Simulation summary

the reaction AlH2I* → AlH2* + I* on Al-terminated NiAl(100) by harmonic transition-state theory on r²SCAN+rVV10//rev-vdW-DF2 (remark: the same calculation in rev-vdW-DF2 missed its lab check on barriers) => log₁₀ of the forward rate constant k_f (s⁻¹) at 200 °C 11.1, log₁₀ of the forward rate constant k_f (s⁻¹) at 300 °C 11.3, log₁₀ of the forward rate constant k_f (s⁻¹) at 400 °C 11.5, log₁₀(k_−1/s⁻¹), reverse step, per site with θ = 1 for each reacting adsorbate, T = 300 °C 8.0, log10 of the reaction probability per gas-surface collision at 300 °C 0.0
reaction of adsorbed Al(CH3)2 with adsorbed RhCl(CO)2 to form adsorbed Al(CH3)2Cl and Rh(CO)2 on Rh(211) by rev-vdW-DF2 (remark: this method missed its lab check; further bonds break past the saddle) => E_a relative to separately adsorbed reactants 0.20 eV
InP (indium phosphide) [F-43m], Ti_In at the In core of the 30° Shockley partial dislocation, Burgers vector 1/6⟨112⟩, line along ⟨110⟩, glide plane (111), core structure: glide set, with its core atoms paired along the line, one defect per 16.7 Å of line by r2SCAN (remark: this method missed its lab check in Si) => defect–dislocation interaction energy at defect charge q = 0, with attraction counted as positive 0.25 eV, defect–dislocation interaction energy at defect charge q = +1, with attraction counted as positive 0.50 eV
cluster of 4 indium atoms on a bare (10-10)-oriented wurtzite ZnO substrate, lowest heaped or upright form by r²SCAN+rVV10 => minimum In–In distance within the cluster 2.87 Å, distance to the nearest surface O atom 2.25 Å, Q_Bader of the cluster 1.08 e, net Hirshfeld spin moment of the cluster 0.0 Bohr magnetons, adhesion energy relative to the free cluster frozen in its supported geometry (positive = bound) 4.15 eV
reaction of GaF2(H2O)–NHGa(OH)2(H2O) (model compound for GaN) with HF and the H3O⁺ ion that cleaves the Ga–N linkage in water, 3 further explicit waters, etchant at 1 mol/L, its parts already together, a path on which the metal first binds the new group by ωB97M-V/SMD//B3LYP-D4 (remark: this method missed its lab check; the change with temperature is unreliable; the metal has fewer neighbors than in many solids, so may react far more easily than its film; the metal may hold too few waters; ωB97M-V's barriers on metals are below measured ones; forms with a further bridge, which can be much lower, were left out) => Gibbs free energy barrier at 80 °C (largest rise from the reactants or any preceding minimum) 60.4 kJ/mol, log10 of the Eyring rate constant per bond (s⁻¹) at 80 °C and 1 M preassociated etchant 3.9
GeH4 adsorbed on 4H-SiC(0001) with monolayer H termination of the top Si atoms, coverage 1.02 per nm², intact by rev-vdW-DF2//r²SCAN+rVV10 (remark: not checked against measurements) => binding energy to the surface (negative if bound) -0.14 eV
water attack that cleaves the Ge–N bond of the oxidized germanium nitride surface model GeF3-NH2 in an aqueous medium, 3 further explicit waters, in pure water, associative path by ωB97M-V/C-PCM//B3LYP-D4 (remark: this method missed its lab check) => ΔG(separated reactants → reactant complex) at 25 °C 30.9 kJ/mol, free energy of intermediate 1 (adduct) at 25 °C with respect to the separated reactants -20.1 kJ/mol, ΔG(separated reactants → TS2) at 25 °C (H transfer) -12.2 kJ/mol, free energy of intermediate 2 (an adduct) with respect to the isolated reactants at 25 °C -16.3 kJ/mol, Gibbs free energy of TS3 (2 H transfers) relative to the separated reactants at 25 °C -11.2 kJ/mol, G(INT3, adduct) − G(separated reactants) at 25 °C -52.8 kJ/mol
otherwise H-covered Ge(001)-2×1, reaction GeCl4(g) → GeCl3* + Cl* (dissociative adsorption) at the two atoms of one dimer (bare Ge and bare Ge), 2.56 nm² cell by rev-vdW-DF2//r²SCAN+rVV10 (remark: r2SCAN+rVV10 missed its lab check on barriers) => E_a from the adsorbed state 0.19 eV, transition-state energy relative to the separated reactants -0.23 eV, backward reaction barrier 1.99 eV, overall barrier height, largest energy difference between any state and a later, higher one 0.19 eV
amorphous In-Ga-Zn oxide (In:Ga:Zn = 1:3:6), O atom (bonded to 1 Ga and 3 Zn; 2.71 Å from the defect) at an O vacancy holding one H (charge -1; as H on metal; the missing O was bonded to 1 Ga and 3 Zn; nearest metals Ga at 1.8 Å, Zn at 2.0 Å, Zn at 2.0 Å, Zn at 2.6 Å and In at 3.3 Å) by r2SCAN (remark: not checked against measurements; a learned potential made the glass; it may ionize in a larger cell; metals trap two of the electrons, and in HSE06 such forms are almost never as stable as charge +1; without the cell's charged background, about 0.2 eV higher per unit of positive charge; with the core hole its sign may differ) => initial-state O 1s core-level binding energy shift relative to the O average in the defect-free film 0.63 eV, O 1s binding energy shift in the initial-state approximation, relative to the same atom without the defect 0.33 eV
wurtzite BeO [P63mc], vacancy of O, net spin 1 μB at charge -1 and 0 μB at charge -2 by HSE06 (remark: one charge is never the lowest (negative U)) => ΔQ (-1/-2) 3.35 amu^½ Å, maximum ionic displacement between the -1 and -2 charge states 0.58 Å
OH-terminated m-HfO2(-111) (terminal OH: 2.3 nm⁻², bridging OH: 2.3 nm⁻²), surface O atom (bonded to H and Hf, and to Si of the adsorbate; donating an H bond to O; 0.1 Å below the adsorbate-free surface's top heavy atom) beside intact adsorbed SiBr4, coverage 0.76 per nm² by r²SCAN on r²SCAN+rVV10 geometries (remark: partly dissociated, with a bond stretched by over 18%; at best metastable, as a reacted form is lower) => Bader atomic charge q(O) in the electronic ground state -1.45 e, net Bader charge of the core-ionized oxygen atom, core-hole charge included -1.08 e
Si nitride Si-N bond cleavage by H2F3⁻ (Si(OH)2F-NHSiH3 cluster, aqueous phase), 3 further explicit waters, etchant at 1 mol/L, an alternative to the lowest path found, associative path by ωB97M-V/C-PCM//B3LYP-D4 (remark: this method missed its lab check; ωB97M-V's Si-N barriers are far below those from measured etch rates) => Gibbs free energy barrier at 25 °C (largest rise from the reactants or any preceding minimum) 55.6 kJ/mol
Hf0.5Zr0.5O2 (polar orthorhombic Pca2₁) doped with Ho on 18.8% of the cation sublattice and charge-balanced by vacancies on 4.69% of O sites, stress-free, one quasi-random Hf13Zr13Ho6O61 cell, single domain, axis 1 the long one and 3 along the polarization as counted from fluorite by HSE06 (remark: not checked against measurements; the polar phase is strongly distorted; a more distorted form of the stress-free polar phase is lower) => stiffness tensor element c44 56 GPa, stiffness tensor element c55 65 GPa, stiffness tensor element c66 77 GPa
quartz (silica) [P3_221], carbon–vacancy defect pair (C_Si–V_O), net spin 1 μB at charge -1 and 0 μB at charge -2 by HSE06 (remark: it has rearranged away from the named sites) => ΔQ (-1/-2) 3.33 amu^½ Å, maximum ionic displacement between the -1 and -2 charge states 0.27 Å
bixbyite yttria, tin on the yttrium site (Sn_Y), on the Y site with 6 O neighbours at a mean 2.28 Å, net spin 0 μB at charge +1 and 1 μB at charge 0 by HISS (remark: one charge is never the lowest (negative U); the host also self-traps holes; such values missed their lab check) => vertical emission energy for recombination of a valence band hole with the defect in charge state 0 3.59 eV
HCN* → CH* + N* on Si-terminated NbSi2(10-12) with 3.9 Si/nm² preadsorbed, 1.53 nm² cell by harmonic transition-state theory on r²SCAN+rVV10//rev-vdW-DF2 (remark: the same calculation in rev-vdW-DF2 missed its lab check on clean surfaces' barriers; the surface itself rearranges; an adsorbed state may be short-lived; the search may have missed a lower arrangement of the layer) => log₁₀(k_−1/s⁻¹), reverse step, per site with θ = 1 for each reacting adsorbate, T = 300 °C -4.4